Calculated properties

GaInZnO$_4$ (R3m), Ba incorporated on the Zn sublattice, atoms exchanged with reservoirs of the pure elements | rev-vdW-DF2 with HSE06 band edges (remark: not checked against measurements) | formation energy with the Fermi level at midgap -0.55 eV | thermodynamically stable charge state at E$_F$ = E$_{VBM}$ + E$_g$/2 0.00 e
C$_2$H$_6$ on the Si(100)-(2×1):H surface, one H on every dimer atom, associative (non-dissociative) adsorption at 0.85 nm⁻² | RPBE-D3//r2SCAN+rVV10 (remark: not checked against measurements) | adsorption energy (negative if bound) -0.19 eV
titanium-doped HfO$_2$ in the polar Pca2_1 phase, Ti on 6.25% of cation sites, at zero stress, single quasirandom Hf$_{30}$Ti$_2$O$_{64}$ supercell without domain walls, tensor axes: 1 long axis, 3 along P (P = 0 in fluorite) | r2SCAN (remark: not checked against measurements) | 33 component of the piezoelectric stress tensor e -1.60 C/m² | 31 component of the piezoelectric stress tensor e -2.78 C/m² | 32 component of the piezoelectric stress tensor e -1.92 C/m² | 15 component of the piezoelectric stress tensor e -0.51 C/m² | 24 component of the piezoelectric stress tensor e 0.59 C/m²
amorphous SrTiO3, reaction Sr-O + H2O → Sr-OH + H-O of one molecule with one Sr-O bond, at one 2.41 Å bond picked for a low product, with the attacked Sr bonded to 7 O, and the leaving O to 1 Ti and 3 Sr at angles of 98°, 112° and 116° to the bond | r2SCAN+rVV10 (remark: this method missed its lab check on reaction energies; a learned potential made the glass; other bonds change too; the search is unsure in glasses with a metal; the attacked bond doesn't fully break) | energy change on reaction, starting from the free gas and the gas-free glass (negative when favoured) -1.18 eV
production of SH⁻ plus Y(SH)$_2$ by dissociative attachment of a free electron to vapor-phase Y(SH)$_3$ | B2GP-PLYP-D3(BJ)//ωB97X-D3(BJ) (remark: not checked against measurements) | 0 K thermochemical threshold energy 1.85 eV
regular Al-O bonding site near the all-amorphous interface of Al$_2$O$_3$ on InGaZn$_4$O$_7$, 1.3 Å into the amorphous Al2O3 from interface 2, total charge 0, reaction: Al-O + H2 → Al-H + H-O | HISS (remark: one path at one site in one model; not checked against measurements) | energy of the initial state with respect to the neutral site plus free H$_2$ 0.47 eV | final-state energy, E$_{FS}$, with the bare neutral site and H$_2$ in the gas phase as the energy zero 2.49 eV
hydroxylated ($\bar{1}$11)-oriented monoclinic ZrO$_2$ surface with 4.5 × 10¹⁴ bridging OH/cm², band of the O-H stretch of weakly hydrogen-bonded OH bonded to two Zr (one mode per cell) at the reacting site after the step O-H* + HfCl4 → O-HfCl3* + HCl, computational cell 1.3 nm² in area | rev-vdW-DF2 (remark: not checked against measurements; the product may have lower forms) | surface-normal component of the infrared intensity per cell 46 km/mol
O$_2$ adsorption complex on clean Co(0001), coverage 1.19 per nm², reacted: split into 2 × O (on Co), 1 O-O bond opened | RPBE (remark: the same calculation in r2SCAN+rVV10 missed its lab check; other products may be lower) | adsorption energy with surface reaction, referenced to the gas-phase molecule (exothermic negative) -4.57 eV
pristine α-Al$_2$O$_3$(0001), C atom (bonded to 3 H and Si; one of 6 alike) of intact adsorbed SiMe3(NHSiMe3), surface concentration Γ = 0.73 nm⁻² | r2SCAN on r2SCAN+rVV10 geometries | Bader atomic charge q(C) in the electronic ground state -0.82 e | Q$_{Bader}$ of C (final state, incl. core-hole charge) -1.45 e | adsorbate's uptake of Bader electrons in response to core ionisation (overstates the charge transfer) 0.09 | range of initial-state C 1s core-level shifts among like atoms (max − min) 0.58 eV
loss of CF$_3$ from CF$_3$CH$_2$CHF$_2$ to give CHF$_2$CH$_2$ in the gas phase, parent molecule: 1,1,1,3,3-pentafluoropropane | r2SCAN-D4//ωB97X-D3(BJ) (remark: not checked against measurements) | bond dissociation energy D_0 3.87 eV
P21/c ZrO$_2$ with 12.5% of the cations replaced by Ce, zero external stress, random alloy modelled by one Zr$_{28}$Ce$_4$O$_{64}$ SQS | r2SCAN+rVV10 (remark: not checked against measurements) | relative energy with respect to the ferroelectric Pca2_1 phase -7.3 meV per formula unit
ordered Hf$_{0.5}$Zr$_{0.5}$O$_2$ (Pc), missing Zr atom, polar orthorhombic phase, Hf and Zr in alternate (001) planes, charge -1, spin 1/2, about C1 symmetry, nucleus: Hf with 7 O at 2.05 to 2.32 Å, 4.18 Å from the atom with the most spin | PBEsol on HSE06 geometries (remark: the state is in doubt) | Voronoi spin population of the atom 0.000 electrons
reaction TaBr5* + AlCl3* → AlBrCl3* + TaBr4* on the Al-terminated Al3Ta(110) surface | harmonic transition-state theory on rev-vdW-DF2 (remark: this method missed its lab check on barriers; close to its periodic image, so may depend on the cell's size; further bonds break past the saddle) | log₁₀(k$_1$/s⁻¹), forward step, per site with θ = 1 for each adsorbed reactant, T = 200 °C 6.8 | log₁₀(k$_1$/s⁻¹), forward step, per site with θ = 1 for each adsorbed reactant, T = 300 °C 7.7 | log₁₀(k$_1$/s⁻¹), forward step, per site with θ = 1 for each adsorbed reactant, T = 400 °C 8.3 | log₁₀(k_−1/s⁻¹), reverse step, per site with θ = 1 for each reacting adsorbate, T = 300 °C -0.3
amorphous SiO$_2$ surface bearing 4.1 OH per square nanometre, etch step (*O)3Si(OH) + COF2(g) → (*O)3SiF + COF(OH)(g) (COF2 replacing OH), one Si at the site coordinated before the step to O at 1.59, 1.61, 1.64 and 1.65 Å, 1.45 nm² simulation cell | r2SCAN+rVV10 (remark: this method missed its lab check on barriers; one patch of a glass that a learned potential made; one site of one small amorphous model; the surface is metastable, as it has a lower form) | barrier height measured from the adsorbed state 1.35 eV | energy of the transition state relative to the isolated reactants 0.83 eV | reverse reaction barrier with the products still adsorbed 1.96 eV
gas-phase reaction ScCp3 + H2O → ScCp2(OH) + CpH | r2SCAN-D4//PBE0-D3(BJ) (remark: not checked against measurements) | enthalpy change of the reaction at 298 K -37.8 kJ/mol
GaAs (F$\bar{4}$3m), under [100] uniaxial tensile stress | r2SCAN | length of the most stretched Ga–As bond at 0% tensile strain 2.455 Å | length of the most stretched Ga–As bond at 1% tensile strain 2.459 Å | length of the most stretched Ga–As bond at 2.5% tensile strain 2.464 Å | length of the most stretched Ga–As bond at 5% tensile strain 2.475 Å | length of the most stretched Ga–As bond at 7.5% tensile strain 2.488 Å | length of the most stretched Ga–As bond at 10% tensile strain 2.502 Å